GaN (wurtzite), Zn content 8.33% and Hf content 8.33% of cation sites, (0001) film at +2% biaxial strain, one quasi-random Ga40Zn4Hf4N48 cell, uniform polarization reversal through the layered hexagonal structure / r2SCAN (remark: not checked against measurements) / activation barrier for ferroelectric switching 362.1 meV per formula unit / ΔE between final and initial polarization states, E_final − E_initial, with dopants kept on their original sites -0.5 meV per formula unit / spontaneous polarization Ps (half the switched charge along c) 118.8 μC/cm²